Simulation summary

PBE0-D3(BJ)//ωB97X-D3(BJ) gives the gas-phase dissociative ionization e⁻ + Cu(nacnac)(C2H4) → Cu(C2H4) + nacnac⁺ (rearranged) + 2 e⁻ (nacnac: N,N'-dimethyl-2,4-pentanediiminato) (remark: not checked against measurements) a thermodynamic threshold energy at 0 K of 8.91 eV.
r²SCAN+rVV10 gives the reaction AsH3(g) + H* → AsH2* + H2(g) (exchange with a surface group; the two bonds swap partners) at a surface Sn atom next to Ge on H-covered Ge(001)-2×1 (2.56 nm² cell) a formed As-Sn bond length in the final state (FS) of 2.63 Å.
DFT (r2SCAN) predicts that interstitial Br in trigonal tantalum nitride (Ta2N) (P-31m, no. 162) (most stable site, Br next to 6 Ta and 3 N, host Ta/N displaced off the lattice sites, Br taken from HBr with release of H2) (remark: not checked against measurements; the lowest interstitial has a host atom off its site, which may take a high barrier to reach; in the undisturbed crystal it would dissolve less, bind to vacancies more strongly and perhaps move faster; the small cell strains the interstitial, raising its energy) has a solution energy without ZPE correction of 8.15 eV and a ZPE-corrected solution energy of 8.16 eV.
DFT (r2SCAN) predicts that a Ga atom (bonded to 3 O and 2 H; to 4 O without the defect; 1.70 Å from the defect) at an O vacancy holding two H (charge 0; as two H on metals; the missing O was bonded to 2 Ga and 1 Zn; nearest metals Ga at 1.7 Å, Ga at 2.0 Å, Zn at 2.4 Å, Zn at 3.0 Å and Zn at 3.3 Å) in a-GaZnO (Ga:Zn = 1:1) (remark: not checked against measurements; a learned potential made the glass; with the core hole its sign may differ) has a Ga 1s binding energy shift without final-state effects, relative to the Ga average in the defect-free film of -0.06 eV and an initial-state ΔBE(Ga 1s) vs. the same atom without the defect of 0.42 eV.
DFT (r2SCAN) predicts that an O atom (bonded to 3 Ga; 2.77 Å from the defect) at interstitial H (charge +1; as a hydroxyl; nearest metals Ga at 2.3 Å, Ga at 2.5 Å, Ga at 2.5 Å, Ga at 2.7 Å and Ga at 3.2 Å) in a-InGaO (In:Ga = 1:5) (remark: such values missed their lab check; a learned potential made the glass) has a C_Q(¹⁷O) of 5.23 MHz and an asymmetry η_Q of the quadrupole coupling tensor of 0.67.
LAK on r²SCAN geometries predicts that a hydroxyl's H at interstitial H (charge +1) in amorphous 2:1:2 indium-gallium-zinc oxide (remark: such values missed their lab check, which had only other elements; a learned potential made the glass; some sites aren't minima in HSE06; some sites include a lasting rearrangement of the glass) has a magnitude of the ²H NQCC C_Q, 6-site average for O–H groups bound through O to 2 In and 1 Zn of 0.210 MHz, a magnitude of the ²H NQCC C_Q, 4-site average for O–H groups bound through O to 1 In and 1 Zn of 0.228 MHz and a magnitude of the ²H NQCC C_Q, 4-site average for O–H groups bound through O to 1 In and 2 Zn of 0.266 MHz.
r²SCAN+rVV10 predicts that the band of the antisymmetric Hf-O stretch of O bonded to two Hf (mixed with the bend of OH bonded to two Hf; one mode per cell) at the reacting site after the step O-H* + HfCp2Cl2 → O-Hf(C5H5)2Cl* + HCl on hydroxylated (-111) surface of monoclinic HfO2 with 2.3 terminal OH/nm² and 2.3 bridging OH/nm² (1.3 nm² cell) (remark: such values missed their lab check in r2SCAN+rVV10; the product may have lower forms) has a band position (harmonic approximation) of 744 cm^-1.
DD-r²SCAN gives Ru substituting for In in zinc blende InP (net spin 1 μB at charge 0 and 2 μB at charge -1) a configuration coordinate displacement ΔQ for the 0/-1 transition of 2.57 amu^½ Å and a maximum displacement of any atom between the q = 0 and q = -1 geometries of 0.11 Å.
DFT-PBEsol predicts that P21/c Hf0.25Zr0.75O2 with 6.25% of the cations replaced by Gd, charge-balanced by O vacancies at 1.56% site concentration (stress-free, one quasi-random Zr23Hf7Gd2O63 cell) has a mean static dielectric constant at fixed strain of 19.8, an ε_min^S (static, smallest principal value) of 16.7, an intermediate principal static κ at fixed strain of 20.4 and a maximum principal value of the clamped static dielectric tensor (constant strain) of 22.2.
DFT (r2SCAN) gives an O atom (bonded to 2 In and 2 Zn; 3.68 Å from the defect) at an O vacancy (charge +2; the missing O was bonded to 2 In, 1 Ga and 1 Zn; nearest metals Ga at 2.0 Å, In at 2.1 Å, Zn at 2.2 Å, In at 2.2 Å and In at 3.4 Å) in amorphous 3:2:1 indium-gallium-zinc oxide (remark: such values missed their lab check; a learned potential made the glass) a C_Q(¹⁷O) of -1.69 MHz and an asymmetry η_Q of the quadrupole coupling tensor of 0.55.
PBE0-D3(BJ)//ωB97X-D3(BJ) gives the gas-phase ion-pair formation e⁻ + Y(NH2)(OiPr)2 → Y(OiPr)2⁺ + NH2⁻ + e⁻ (remark: not checked against measurements) a thermodynamic threshold energy at 0 K of 8.64 eV.
PBEsol on HSE06 geometries predicts that Sn on Hf's site in HfSiO4 (I41/amd) (charge +1, spin 1/2, about C1 symmetry, nucleus: O with 1 Si at 1.66 Å and 2 Hf at 2.20 to 2.27 Å, 2.35 Å from the atom with the most spin) has an isotropic hyperfine interaction with the oxygen-17 nucleus of -26.7 MHz, an axial component of the ¹⁷O hyperfine tensor, (A∥ − A_iso)/2 of -42.2 MHz, a ¹⁷O NQCC of 3.11 MHz and a Voronoi spin population of the atom of 0.268 electrons.